- substitutional germanium on an molybdenum site in a-MoN, mean over sites: r2SCAN (remark: not checked against measurements; a learned potential made the glass; sites were chosen for an easy hop of the host's atom) binding energy with an adjacent molybdenum vacancy, positive when binding is favorable 0.46 eV
- Si on Mo's site in amorphous Mo2C, mean over sites: RPBE on r²SCAN geometries (remark: not checked against measurements; a learned potential made the glass; some hops differ from the host atom's; sites were chosen for an easy hop of the host's atom) binding energy with an adjacent molybdenum vacancy, positive when binding is favorable 0.15 eV